Simulation summary

the reaction Ir(MeCp)(chd)* → Ir(MeCp)* + chd* on Ir(111) precovered with 1.2 (MeCp) per nm² (1.61 nm² cell, chd: 1,3-cyclohexadiene) was studied in r2SCAN+rVV10//rev-vdW-DF2 (remark: the same calculation in rev-vdW-DF2 missed its lab check on clean surfaces' barriers; the path may rise further; only an estimate, as no saddle converged), where its activation barrier from the adsorbed reactant equals 0.90 eV.
Within optB88-vdW//rev-vdW-DF2, Co(CH$_{2}$CHCH$_{2}$)(CO)$_{3}$ on Co/Si-terminated CoSi(100) with 14.1 preadsorbed Si atoms per nm² (cell cross-section 1.56 nm^2) (remark: the same calculation in rev-vdW-DF2 missed its lab check on clean surfaces; the surface itself rearranges) is found to have an adsorption energy (negative if bound) of -1.01 eV.
The reaction N-H* + Ga(NMe2)3 → N-Ga(NMe2)2* + HNMe2 (first ligand exchange) on (0001) face of β-Si$_{3}$N$_{4}$ bearing 6.0 NH$_{2}$ and 6.0 NH per 100 Å² (slab area 1.50 nm² per cell) was studied in r2SCAN+rVV10 (remark: charges from the smooth valence density), where its Bader charge of the reacting H atom at the transition state equals 0.48 e and its Bader charge of the reacting Ga atom at the transition state equals 1.67 e.
Within DD-RSH-CAM, Pd$_{\mathrm{Al}}$ in ordered AlSb$_{0.125}$As$_{0.875}$ (F$\bar{4}$3m) (ordered alloy, 16e, local environment 3As+1Sb, average bond 2.49 Å) (remark: less sure for a partly filled d or f shell; a lower state may be missing) is found to have a transition level above valence band (+1/0) of 0.26 eV, a transition level below conduction band (+1/0) of 1.52 eV, a transition level above valence band (0/-1) of 0.96 eV and a transition level below conduction band (0/-1) of 0.82 eV.